Calculated properties

1. WO2, isolated sheet: PBE ionization potential 6.3 eV
2. GeSe, sheet, +2.25% uniaxial strain along a shortest lattice vector, other dimensions held: PBE ionization potential 4.7 eV
3. ordered ZrS0.5Se1.5, isolated sheet: PBE ionization potential 5.7 eV
4. BiSbSTe2, isolated sheet: PBE (remark: doubtful) ionization potential 5.1 eV
5. BN, isolated sheet, +2% equibiaxial in-plane strain: rev-vdW-DF2 ionization potential 6.0 eV
6. TeMoO6, isolated sheet: LDA (remark: doubtful) ionization potential 9.9 eV
7. InGaSe2, sheet: WC (remark: doubtful) ionization potential 6.0 eV
8. SnGeSe4, sheet: PBEsol ionization potential 5.7 eV
9. SnS, isolated sheet, uniaxially strained by +1.6% along a shortest lattice vector: LDA (remark: doubtful: the k-points may have missed a band edge, or a crossing of bands) ionization potential 4.8 eV
10. MoO2Br2, sheet: optB88-vdW ionization potential 6.7 eV
11. ZrSSe, isolated sheet: PBE (remark: doubtful) ionization potential 6.6 eV
12. BiInSe2Te, isolated sheet, -1% equibiaxial in-plane strain: PBE0@PBE (remark: doubtful) ionization potential 6.2 eV
13. ordered W0.5Mo0.5Se2, isolated sheet: LDA ionization potential 5.5 eV
14. BiTeCl, sheet, -1.6% uniaxial strain along a shortest lattice vector: PBE+D3 (remark: doubtful) ionization potential 5.9 eV
15. GeSb2Se2Te2, isolated sheet, -0.75% equibiaxial in-plane strain: PBE (remark: doubtful) ionization potential 5.6 eV
16. Al2SeS, sheet: PBE ionization potential 6.0 eV
17. As2S3, isolated sheet, uniaxial strain of -1% in the sheet plane, transverse to the shortest primitive vector: HSE06@PBE ionization potential 6.2 eV
18. GaTe, isolated sheet: HSE06@PBE ionization potential 5.7 eV
19. ZnSnBr6, sheet: HSE06@PBE ionization potential 7.9 eV
20. ordered Hf0.5Zr0.5S2, isolated sheet: r2SCAN ionization potential 6.8 eV
21. BiSbTe3, isolated sheet: PBE+rVV10L ionization potential 5.1 eV
22. LuCl3, sheet: r2SCAN ionization potential 8.6 eV
23. Sn3S4Se2, sheet, +0.75% uniaxial strain in its plane, at right angles to a shortest lattice vector: PBE+D3 ionization potential 6.2 eV
24. SnCl2, isolated sheet, in the unit cell of PbCl2: HSE03 ionization potential 7.1 eV